Calculated properties

InGaZnO4 quenched into the amorphous state at 270 K ps⁻¹, Ga atom (bonded to 5 O; 3.49 Å from the defect) at interstitial H (charge -1; as H on metal; nearest metals Ga at 1.6 Å, Zn at 3.0 Å, In at 3.0 Å, Zn at 3.1 Å and Ga at 3.2 Å) by HSE06 on r2SCAN geometries (remark: such values missed their lab check; a learned potential made the glass; usually not the lowest form at this charge; includes a lasting rearrangement of the glass) -> nuclear quadrupole coupling constant C_Q of ⁷¹Ga -10.6 MHz
amorphous form of Ga2O3, Ga atom (bonded to 4 O and 1 H; to 4 O without the defect; 1.66 Å from the defect) at an O vacancy holding one H (charge -1; as H on metal; the missing O was bonded to 3 Ga; nearest metals Ga at 1.7 Å, Ga at 1.8 Å, Ga at 2.5 Å, Ga at 3.0 Å and Ga at 3.7 Å) by r2SCAN meta-GGA (remark: such values missed their lab check; a learned potential made the glass; metals trap two of the electrons, and in HSE06 such forms are almost never as stable as charge +1) -> nuclear quadrupole coupling constant C_Q of ⁷¹Ga 21.9 MHz, EFG tensor asymmetry 0.63
amorphous 1:3:6 indium-gallium-zinc oxide, Ga atom (bonded to 4 O; 2.40 Å from the defect) at interstitial H (charge -1; as H on metal; nearest metals Zn at 1.6 Å, Ga at 2.4 Å, Zn at 2.8 Å, Zn at 2.9 Å and Zn at 3.0 Å) by LAK on r2SCAN geometries (remark: such values missed their lab check; a learned potential made the glass; usually not the lowest form at this charge; the sign means little, as η is near 1) -> nuclear quadrupole coupling constant C_Q of ⁷¹Ga -17.9 MHz
amorphous ternary oxide containing gallium and zinc in a mole ratio of 2 to 1, Ga atom (bonded to 4 O; 3.14 Å from the defect) at an O vacancy holding one H (charge -1; as H on metal; the missing O was bonded to 2 Ga and 1 Zn; nearest metals Ga at 1.3 Å, Ga at 2.0 Å, Zn at 2.1 Å, Ga at 3.1 Å and Ga at 3.3 Å) by r2SCAN meta-GGA (remark: such values missed their lab check; a learned potential made the glass; metals trap two of the electrons, and in HSE06 such forms are almost never as stable as charge +1) -> nuclear quadrupole coupling constant C_Q of ⁷¹Ga -8.3 MHz, EFG tensor asymmetry 0.12